Calculated properties

Calculations on the reaction CH3NH2* → CH3NH* + H* on Al-terminated NiAl(100) with harmonic transition-state theory on RPBE//rev-vdW-DF2 yield a log10 of the forward rate constant in s⁻¹ at 200 °C of 5.5, a log10 of the forward rate constant in s⁻¹ at 300 °C of 6.9, a log10 of the forward rate constant in s⁻¹ at 400 °C of 7.8, a log10 of the site-normalized backward rate constant in s⁻¹ at unit coverages, 300 °C of -0.6 and a log10 of the probability of reaction per surface impingement from the gas at 300 °C of -2.3.
With harmonic transition-state theory on r²SCAN+rVV10//rev-vdW-DF2, we obtain for the reaction Ru(CH2CHCHCH2)(PhEt)* → Ru(CH2CHCHCH2)* + PhEt* on Ru(0001) precovered with 5.0 O per nm² (1.59 nm² cell, PhEt: ethylbenzene) (remark: the same calculation in rev-vdW-DF2 missed its lab check on clean surfaces' barriers; a pose with a barely broken bond is lower; an adsorbed state may be short-lived; may be too fast, as any rise to the separated fragments isn't counted) a log10 of the forward rate constant in s⁻¹ at 200 °C of 10.7, a log10 of the forward rate constant in s⁻¹ at 300 °C of 11.1 and a log10 of the forward rate constant in s⁻¹ at 400 °C of 11.4.
With harmonic transition-state theory on optB88-vdW//rev-vdW-DF2, we obtain for the elementary step Al(CH3O)(CH3)2* → Al(CH3O)(CH3)* + CH3* on the Al-terminated D0₂₃-ZrAl3(110) slab (remark: the same calculation in rev-vdW-DF2 missed its lab check on barriers; no saddle, as the path falls straight to the products) a log10 of the forward rate constant in s⁻¹ at 200 °C of 13.0, a log10 of the forward rate constant in s⁻¹ at 300 °C of 13.1, a log10 of the forward rate constant in s⁻¹ at 400 °C of 13.1, a log10 of the site-normalized backward rate constant in s⁻¹ at unit coverages, 300 °C of 11.0 and a log10 of the probability of reaction per surface impingement from the gas at 300 °C of 0.0.
With harmonic transition-state theory on rev-vdW-DF2, we obtain for CH2CHCH(ads) → CHCHCH(ads) + H(ads) on the Ir(100) surface (remark: this method missed its lab check on barriers) a log10 of the forward rate constant in s⁻¹ at 200 °C of 12.8, a log10 of the forward rate constant in s⁻¹ at 300 °C of 12.9, a log10 of the forward rate constant in s⁻¹ at 400 °C of 12.9 and a log10 of the site-normalized backward rate constant in s⁻¹ at unit coverages, 300 °C of 7.2.